DFT results

Compound, Space group, Case, Theory, Remark, Result
Sr2Hf3S8, C2/m, "O substituting for S (site 2 of 3), 1 in 16", M05-2X, -, calculated maximum gap around the Fermi energy 5.078 eV; calculated energy gap between occupied and unoccupied states 5.078 eV
tetragonal BaMnFeAs2, #119, "neutral missing As atom (v_As), supercell size: 25 atoms", DFT-r2SCAN, -, maximum site-projected spin moment 4.134 Bohr magnetons
Ca2Ni4ZnP3, C222, -, DFT (LDA), -, N(E) within ~0.4 eV of E_F 0.544 states/eV per atom
monoclinic Ga2Al3P5, #5, -, GW (G0W0@r2SCAN), -, calculated minimum direct energy gap 2.796 eV
monoclinic HfV2O6, #12, "(1 1 0) slab, 9.7 Å thin film", DFT-r2SCAN, -, net magnetic moment μ 0.22 μB per atom
Mg4Au3Ga, P4/mmm, "(110) surface, 11.6 Å film", DFT-PBEsol, -, surface energy per unit area 0.89 J/m²
monoclinic Ta2PdS6, #12, "Te-on-S substitution (Te_S) (site 2 of 3), 1-in-18 replacement", rev-vdW-DF2, -, N(E) within ~0.4 eV of E_F 0.146 states/eV per atom
cubic Sc2IrCo, #225, "(1 1 0) slab, 8.9 Å thin film", DFT-HSE06, -, electron work function 4.05 eV
epsilon-gallium monoselenide, -, "Na-on-Ga substitution (Na_Ga) (site 1 of 2), 1-in-16 replacement", HSE06+D3(BJ), doubtful: it includes the strain energy of another functional's geometry, substitution energy 0.87 eV
CaAuBi2, P4/nmm, "neutral O interstitial, 32-atom cell, from the pure elements", DFT-r2SCAN, -, energy of formation -2.03 eV
trigonal Pt4SSe7, #156, "Rh-on-Pt substitution (Rh_Pt) (site 4 of 4), 1-in-12 replacement", HSE06+D3(BJ), -, N(E) within ~0.4 eV of E_F 0.098 states/eV per atom
rhombohedral WSiC2, #160, -, rVV10, -, N(E) within ~0.4 eV of E_F 0.368 states/eV per atom
rhombohedral Mg2RhBiO6, #146, "neutral Mg self-interstitial (Mg_i), supercell size: 40 atoms", B1WC, -, calculated maximum gap around the Fermi energy 1.744 eV; calculated energy gap between occupied and unoccupied states 0.399 eV
cubic lutetium orthoaluminate, #221, -, DFT-PBEsol, -, effective mass of electrons 0.43 mₑ
hexagonal WC, P-6m2, -, OFR2, -, N(E) within ~0.4 eV of E_F 0.162 states/eV per atom
cubic BaSrNiSbO6, #216, -, DFT-r2SCAN, -, volume per atom 12.5 Å³ per atom